formula & symmetry & case & method & remark & isotropic ¹³⁹La hyperfine coupling a [MHz] & axial ¹³⁹La hyperfine coupling b (A∥ = a + 2b) [MHz] \\
\hline
hexagonal lanthana & P-3m1, no. 164 & vacancy–Al defect pair (Va_O–Al_La), charge -2, spin 1, on the O site with 4 La at a mean 2.39 Å, about C1 symmetry, nucleus: La with 7 O at 2.31 to 2.75 Å, 8.73 Å from the atom with the most spin & PBEsol on HSE06 geometries & hardly checked against measurements for such a metal; the ground state is unsure; probably depends on the cell's size; the orbital term is left out, and may be large; the isotropic part lacks core polarization & 13.6 & -0.29 \\